DFT results

We ran DFT-r2SCAN on a free-standing 0.62 nm thick (010) film of TiSi2 (Fddd) (with a the shortest axis and c the longest, 9 atomic layers, both faces Si-terminated and cut 0.72 Å above the next Ti layer, with 4.9 N atoms/nm² adsorbed in an ordered layer on the top face) (remark: partly reconstructed from the ideal cut) and found that its adsorbate height h_N measured from the film's topmost atom is 0.62 angstrom, its closest contact distance from adsorbed nitrogen to any silicon atom is 1.65 angstrom and its closest contact distance from adsorbed nitrogen to any titanium atom is 1.82 angstrom.
We ran DFT-r2SCAN on a suspended (111)-oriented film, 3.11 nm in thickness, of Ir (Fm-3m) (14-atomic-layer slab, ordered N adsorption on the top side at a coverage of 7.8 × 10¹⁴ atoms/cm²) (remark: the adsorbed layer is unstable against desorbing as molecules) and found that its adsorbate height h_N measured from the film's topmost atom is 1.14 angstrom and its closest contact distance from adsorbed nitrogen to any iridium atom is 1.92 angstrom.